DFT results

## cubic Mn3Ni24Si5 in Pm-3m, No. 221
DFT-r2SCAN results
site magnetic moment (max.): 3.51 μ_B
magnetic polarization J: 0.67 T
magnitude of the spin polarization at the Fermi level: 36 %
energy of the lowest non-ferromagnetic order relative to the ferromagnetic state: 152 meV per magnetic atom

## orthorhombic MnIrB in Amm2, No. 38
DFT-r2SCAN results
site magnetic moment (max.): 3.58 μ_B
magnetic polarization J: 0.14 T
magnitude of the spin polarization at the Fermi level: 9 %
energy of the lowest non-ferromagnetic order relative to the ferromagnetic state: -103 meV per magnetic atom

## trigonal CoInTeO5 in P3, No. 143
r²SCAN+U+rVV10 results
remark: the magnetic order is undecided
site magnetic moment (max.): 2.66 μ_B
magnetic polarization J: 0.00 T
energy of the lowest non-ferromagnetic order relative to the ferromagnetic state: -5 meV per magnetic atom

## cubic NbFeCoGa in F-43m, No. 216
DFT-r2SCAN results
site magnetic moment (max.): 1.75 μ_B
magnetic polarization J: 0.00 T
magnitude of the spin polarization at the Fermi level: 0.00 %
energy of the lowest non-ferromagnetic order relative to the ferromagnetic state: -132 meV per magnetic atom

## triclinic TaMoO4 in P-1, No. 2
DFT-r2SCAN results
site magnetic moment (max.): 1.13 μ_B
magnetic polarization J: 0.00 T
energy of the lowest non-ferromagnetic order relative to the ferromagnetic state: -127.1 meV per magnetic atom

## hexagonal Mn2AlC in P63/mmc, No. 194
DFT-r2SCAN results
site magnetic moment (max.): 2.34 μ_B
magnetic polarization J: 0.00 T
magnitude of the spin polarization at the Fermi level: 0.00 %
energy of the lowest non-ferromagnetic order relative to the ferromagnetic state: -31 meV per magnetic atom

## monoclinic V2Se9 in C2/c, No. 15
r²SCAN+rVV10 results
site magnetic moment (max.): 1.03 μ_B
magnetic polarization J: 0.00 T
energy of the lowest non-ferromagnetic order relative to the ferromagnetic state: -135 meV per magnetic atom

## Ba4Tc3O12 in R-3m
DFT-r2SCAN results
remark: the magnetic order is undecided
site magnetic moment (max.): 1.31 μ_B
magnetic polarization J: 0.00 T

## monoclinic Bi2VO4 in P21/c, No. 14
r²SCAN+U+rVV10 results
remark: the magnetic order is undecided
site magnetic moment (max.): 1.44 μ_B
magnetic polarization J: 0.16 T
magnitude of the spin polarization at the Fermi level: 81 %
energy of the lowest non-ferromagnetic order relative to the ferromagnetic state: 0.0 meV per magnetic atom

## cubic Ra3Fe4O9 in Im-3, No. 204
r²SCAN+U results
site magnetic moment (max.): 4.04 μ_B
magnetic polarization J: 0.10 T
energy of the lowest non-ferromagnetic order relative to the ferromagnetic state: -245 meV per magnetic atom

## monoclinic Ti3SiO6 in C2, No. 5
r²SCAN+U results
site magnetic moment (max.): 0.85 μ_B
magnetic polarization J: 0.00 T

## tetragonal CoO2 in I-42d, No. 122
r²SCAN+U results
site magnetic moment (max.): 2.80 μ_B
magnetic polarization J: 0.00 T
energy of the lowest non-ferromagnetic order relative to the ferromagnetic state: -657 meV per magnetic atom